crystal	case	method	remark	dopant segregation energy ΔE_seg from the middle of the film (negative when favoured) [eV per N]
a free-standing (101) film of 6 cation layers cut from tetragonal (P42/nmc) HfO2	indexed on a 3.6 × 3.6 × 5.2 Å cell, bare, doped with 1 N for O and 1 F for O per 45 Å² cell, dopants in the outermost cation layer	r²SCAN on r²SCAN+rVV10 geometries	the same calculation in r2SCAN+rVV10 missed its lab check; the doped film is only metastable; the doped film is only metastable with the dopants in the middle	-0.916